compound & method & remark & log10 of the desorption rate constant in s⁻¹ (200 °C) & log10 of the desorption rate constant in s⁻¹ (300 °C) & log10 of the desorption rate constant in s⁻¹ (400 °C) \\
\hline
AlH$_2$F adsorbate on Mo(110) & detailed balance with unit sticking on rev-vdW-DF2 & this method missed its lab check on binding energies; some starts fell apart, so it may be short-lived & -14.7 & -9.3 & -5.5 \\